formula  space group  case  functional  remark  result  observed
ScCo4Au  F-43m  neutral Au-on-Co antisite, 24-atom cell  r²SCAN  -  density of electronic states g(E) within roughly 0.4 eV on either side of the Fermi level 0.900 states/eV per atom; spin polarization near the Fermi level -61.13 %; net μ_spin per cell 23.21 μB; highest spin moment of any atom 1.772 μB  -
Pt₃Ag₂  #166  (101̄1) slab, 9.6 Å film  r²SCAN  -  surface energy γ 1.64 J/m²  -
RhTeBr  C2/m  sheet, 1 layer  r2SCAN+D3(BJ)  -  cleaving energy 0.34 J/m²  -
MnAl₂Ge  #63  (001) slab, 3.9 Å film  HSE  doubtful  work function φ 4.05 eV  -
Mn₂CoNi  #12  -  GGA-PBEsol  -  density of electronic states g(E) within roughly 0.4 eV on either side of the Fermi level 1.361 states/eV per atom; MnCo–MnNi mixing energy (Pmma endmembers as reference) 13.64 meV/atom  -
Mg₈Pd₂Sn₃  #65  (100) slab, 4.3 Å film  optB86b-vdW  -  work function φ 3.67 eV  -
CsAlCl₄  #62  -  GGA-PBEsol  -  calculated maximum bandgap in the neighbourhood of the Fermi energy 5.385 eV; calculated HOMO-LUMO gap 5.385 eV  -
BeCd₂O₃  #36  (110) slab, 5.0 Å film  r2SCAN+D3(BJ)-ATM  -  surface energy γ 1.47 J/m²  -
BeZn₃Se₄  #121  (100) slab, 8.3 Å film  HSE  -  CBM depth below vacuum 4.71 eV  -
LaAu₂ZnAl  #119  -  PET-OMAD-S (machine-learned potential)  -  lowest zone-center optical phonon frequency (negative if imaginary) 58.60 cm⁻¹  -
BaPtAuAs₂  #129  neutral gold vacancy defect (VAu), 30-atom cell  r²SCAN  -  density of electronic states g(E) within roughly 0.4 eV on either side of the Fermi level 0.341 states/eV per atom  -
FePtNi2  Pm  -  MACE-MPA-0 (machine-learned potential)  -  enthalpy of formation -0.14 eV atom⁻¹  -
zinc-blende BeSe  F-43m  -  r²SCAN  -  unit-cell edge length a 5.168 angstrom; density 4.235 g/cm3; average distance from each atom to its closest neighbor 2.238 angstrom; Be–neighbour distance averaged over the 4 closest atoms 2.238 angstrom  a = 5.14 Å (cF8), density 4.315 g/cm³ (sphalerite)
V₃B₂  #127  substitutional fluorine on the boron site (F_B), 1 in 12  r2SCAN+SOC  -  substitution energy E_sub 0.91 eV  -
MgRhZn  #107  substitutional cadmium on the magnesium site (CdMg), 1 in 9  HISS  -  density of electronic states g(E) within roughly 0.4 eV on either side of the Fermi level 0.208 states/eV per atom  -
CaGa₂Al₂  #129  -  MGGAC  -  density of electronic states g(E) within roughly 0.2 eV on either side of the Fermi level 0.183 states/eV per atom  -
ZrNbO₄F  #12  -  mTASK  doubtful  hole effective mass (harmonic mean over directions) 4.438 mₑ  -
Ti3SiO8  Pm  Bi substituting for Ti (site 3 of 3), 1 in 6  r²SCAN  -  net μ_spin per cell 1 μB; highest spin moment of any atom 0.172 μB  -
BaPtGaSnGe  #39  -  TM  doubtful: it includes the strain energy of another functional's geometry  enthalpy of formation -0.70 eV atom⁻¹  -
GaAl₂P₃  #156  neutral phosphorus vacancy defect (VP) (next to 4 Al), 24-atom cell, from the pure elements  DFT-LDA  -  formation energy E_f 3.98 eV  -
CeSi₂  #141  (110) slab, 5.7 Å film  BEEF-vdW  -  work function φ 3.86 eV  -
InGa₂AsSb₂  #156  neutral arsenic on the gallium site (AsGa) (next to 4 Sb), 24-atom cell, from the pure elements  GGA-PBEsol  -  formation energy E_f 1.40 eV  -
Bi₃Te₂Se₂  #12  (110) slab, 12.5 Å film  HSE  -  calculated bandgap 0.00 eV  -
Ge₂Si₅C  #82  -  PET-MAD-S 1.6 (machine-learned potential)  -  C44 86.76 GPa; Poisson's ratio (Hill) 0.224; Vickers hardness predicted by an empirical model 10.44 GPa; isotropic aggregate V_P 7.442 km s⁻¹; transverse elastic wave velocity in the polycrystal 4.436 km s⁻¹; Debye temperature derived from elastic moduli 562.2 K  -